Calculated properties

Sr$_3$BaO$_4$ (Amm2) was studied in hybrid DFT (HSE06), where its average distance from Sr to its 4 nearest neighbors equals 2.429 Å.